r2SCAN on HSE06 geometries run on wurtzite gallium nitride, titanium interstitial, charge +1, spin 3/2, about C3v symmetry, nucleus: Ga with 4 N at 1.92 to 2.04 Å and 1 Ti at 2.56 Å, 2.56 Å from the atom with the most spin, mean of 3 alike (remark: the ground state is unsure) finished: quadrupole coupling eQVzz/h of ⁶⁹Ga = 23.4 MHz, net spin on the atom (in its Voronoi cell) = 0.056 electrons